Simulation summary

Calculations on the etch step *AlF2 + *F → AlF3(g) (the Al is an adatom, and takes F from the terrace) on RuAl(110) with 4.0 fluorine atoms per square nanometre on the terrace (in-plane supercell area: 1.00 nm2) with r2SCAN+rVV10 (remark: not checked against measurements; its electronic state is in doubt; r2SCAN+rVV10's magnetism here may be an artefact) yield a reaction energy (to the adsorbed product in its lowest form found) of -0.17 eV and a desorption energy of the gaseous product (from its lowest adsorbed form found) of 1.87 eV.
With RPBE//rev-vdW-DF2, we obtain for the reaction CHC* + O* → C2* + OH* on the Cu(111) surface (remark: not checked against measurements) a reaction energy (each species adsorbed separately) of 0.05 eV.
With rev-vdW-DF2, we obtain for SiHF3_ads → SiF3_ads + H_ads on silicon-terminated CoSi2(111) (remark: not checked against measurements) a reaction energy (each species adsorbed separately) of -0.97 eV.
Calculations on the reaction HexSH → C6H13S* + H* (by S-H scission, opening one of the surface's Si-O bonds; HexSH = hexanethiol) on amorphous SiO2 with 4.1 OH per nm² (1.45 nm² cell) with ωB97M-V//r2SCAN+rVV10 (remark: not checked against measurements; one patch of a glass that a learned potential made; the slab has a lower form) yield a reaction energy (from the separated reactants to the adsorbed products) of -0.23 eV.
With rev-vdW-DF2//r2SCAN+rVV10, we obtain for the reaction N-H* + HfCp(NMe2)3 → N-Hf(C5H5)(NMe2)2* + HNMe2 (HfCp(NMe2)3 = (cyclopentadienyl)tris(dimethylamido)hafnium) at a full inhibitor layer of methanesulfonic acid (bound by MeSO3H + NH2* → CH3SO3* + NH3; 3.4 per nm²), less one molecule per cell, on amorphous Si3N4 surface with 4.3 NH2 nm⁻² and 4.3 NH nm⁻² (1.16 nm² periodic slab model) (remark: not checked against measurements; its edge-sharing tetrahedra may be unusually reactive; one patch of a glass that a learned potential made; the slab has a lower form) a reaction energy (from the separated reactants to the separated products) of 0.51 eV.
With RPBE//rev-vdW-DF2, we obtain for the reaction of Ru(OH)* with H* forming Ru* and H2O* on Ru(10-11) (remark: this method puts whole depositions too far uphill) a reaction energy (each species adsorbed separately) of 1.00 eV.
Calculations on the reaction Al(hfac)* → Al* + hfac* on Ir(111) (hfac: hexafluoroacetylacetonate) with RPBE//rev-vdW-DF2 (remark: this method puts whole depositions too far uphill) yield a reaction energy (each species adsorbed separately) of 1.58 eV.
Calculations on the reaction Mo((CH3)3CN)* + O* → Mo(CH3C(CH2)(CH3)N)* + OH* on Mo(321) with RPBE//rev-vdW-DF2 (remark: this method puts whole depositions too far uphill) yield a reaction energy (each species adsorbed separately) of 0.80 eV.
Calculations on the reaction Rh(CH2CHCH2)(CO)2* + O* → Rh(CH2CHCH)(CO)2* + OH* on the Rh(211) surface with optB88-vdW//rev-vdW-DF2 (remark: this method puts whole depositions too far uphill) yield a reaction energy (each species adsorbed separately) of -0.23 eV.
Calculations on the reaction O-H* + MoO2Br2 → O-MoO2Br* + HBr at a full inhibitor layer of aniline (bound by aniline + OH* → C6H6N* + H2O; 4.5 per nm²) on a-Al2O3 slab with 7.2 surface OH per nm² (1.11 nm² periodic slab model) with HSE06-D3(BJ)//r2SCAN+rVV10 (remark: not checked against measurements; one patch of a glass that a learned potential made; the slab has a lower form) yield a reaction energy (from the separated reactants to the separated products) of 0.47 eV.
With r2SCAN+rVV10, we obtain for the etch step *AlCl2 + *Cl → AlCl3(g) (the Al is an adatom, and takes Cl from the terrace) on NiAl(110) with 6.5 chlorine atoms per square nanometre on the terrace (in-plane supercell area: 0.92 nm2) (remark: not checked against measurements; another form of the site takes a further ligand with no barrier) a reaction energy (to the separated products) of 1.68 eV, a reaction energy (to the adsorbed products, before desorption) of -0.12 eV and a reaction energy (to the adsorbed product in its lowest form found) of -0.60 eV.
Calculations on the dissociation step *SiF2N(CH3)2 → *N(CH3)2 + *SiF2 on the (100) facet of CoSi terminated by both Co and Si with RPBE//rev-vdW-DF2 (remark: not checked against measurements) yield a reaction energy (each species adsorbed separately) of 0.47 eV.
With RPBE//rev-vdW-DF2, we obtain for CH2(a) → CH(a) + H(a) on the (110) face of CsCl-prototype RuSi terminated by both Ru and Si (remark: not checked against measurements) a reaction energy (each species adsorbed separately) of 0.11 eV.
With optB88-vdW//r2SCAN+rVV10, we obtain for the reaction Ge-H* + SiH3Cl → Ge-SiH3* + HCl on H-passivated Ge(100)-2×1 with each dimer atom bonded to one H (1.28 nm² periodic slab model) (remark: not checked against measurements) a reaction energy (from the separated reactants to the adsorbed products) of 0.22 eV, a reaction energy (from the separated reactants to the separated products) of 0.42 eV and a desorption energy of the gaseous product of 0.20 eV.
With RPBE//rev-vdW-DF2, we obtain for O3* → O2* + O* on Ni(111) (remark: not checked against measurements; a stray imaginary mode, so a lower structure may lie near) a reaction energy (each species adsorbed separately) of -2.39 eV.
With r2SCAN+rVV10, we obtain for the reaction HfCl4 → HfCl3* + Cl* at a full inhibitor layer of butanethiol (bound by BuSH → C4H9* + S* + ½ H2; 2.7 per nm²) on bare W(110) (1.48 nm² cell) (remark: not checked against measurements; the inhibitors move aside, over an unknown barrier) a reaction energy (from the separated reactants to the adsorbed products) of -0.78 eV.
With RPBE//rev-vdW-DF2, we obtain for the reaction Ti(CH3CH(CH3)O)4(NH)* → Ti(CH3CH(CH3)O)4* + NH* on N/Ti-terminated TiN(100) (remark: this method puts whole depositions too far uphill) a reaction energy (each species adsorbed separately) of 0.64 eV.
With RPBE//rev-vdW-DF2, we obtain for the step Si3H8* + Br* → SiH3SiH2SiH2* + HBr* on the Si-terminated (111) facet of the C54 phase of TiSi2 (remark: not checked against measurements) a reaction energy (each species adsorbed separately) of 0.66 eV.
With r2SCAN on r2SCAN+rVV10 geometries, we obtain for the reaction Si-CH3 + HF → Si-F + CH4 of one molecule with one Si-CH3 bond in amorphous SiC:H dielectric whose H atomic fraction is 42% (represented by Si40C44H60) (3 typical bonds, averaged) (remark: the same calculation in r2SCAN+rVV10 missed its lab check on reaction energies; the glass is a bond-switching model) a reaction energy (from the free gas and the empty glass, with the by-product removed to the gas, negative if favourable) of -1.86 eV.
With rev-vdW-DF2, we obtain for the reaction CH3CHCH2* → CH3CHCH* + H* on Si-terminated Mo3Si(110) (remark: not checked against measurements) a reaction energy (each species adsorbed separately) of 0.08 eV.
Calculations on the conversion of adsorbed TiI4 and adsorbed AlI2 into adsorbed AlI3 and adsorbed TiI3 on Al-terminated Al3Ti(110) with r2SCAN+rVV10//rev-vdW-DF2 (remark: this method puts whole depositions too far uphill; may include the slab's own magnetism) yield a reaction energy (each species adsorbed separately) of 0.00 eV.
With ωB97M-V//r2SCAN+rVV10, we obtain for the reaction O-[C8H11O2Si]* + Hf(NMe2)4 → O-Hf(NMe2)3* + [C8H11O2Si]NMe2* (Hf(NMe2)4 = tetrakis(dimethylamido)hafnium) at a full inhibitor layer of trimethoxy(phenyl)silane (bound by SiPh(OMe)3 + H* → SiC8H11O2* + CH4O; 2.5 per nm²), less one molecule per cell, on amorphous HfO2 with 6.7 OH per nm² (1.19 nm² cell) (remark: not checked against measurements; one patch of a glass that a learned potential made; the reference layer relaxed to a lower form) a reaction energy (from the separated reactants to the adsorbed products) of -0.26 eV.
Calculations on the reaction Cl* + SiH3Cl → H* + SiH2Cl2 on Cl-passivated Si(100)-2×1 with each dimer atom bonded to one Cl (1.18 nm² periodic slab model) with ωB97M-V//r2SCAN+rVV10 (remark: not checked against measurements) yield a reaction energy (from the separated reactants to the adsorbed products) of -0.39 eV, a reaction energy (from the separated reactants to the separated products) of -0.08 eV and a desorption energy of the gaseous product of 0.31 eV.
Calculations on the reaction Sb (second layer) + Si (top layer) → Sb (top layer) + Si (second layer) (direct exchange between the top two layers; the two bonded atoms swap places directly, with no adatom or vacancy to help) on clean Si(001)-(2×1) under +1.5% biaxial strain (2.44 nm² simulation cell) with HSE06-D3(BJ)//r2SCAN+rVV10 (remark: not checked against measurements; a bare dimer is flat rather than buckled in some state; its electronic state is in doubt; on this stretched face a flat dimer may be lower) yield a reaction energy of -0.96 eV.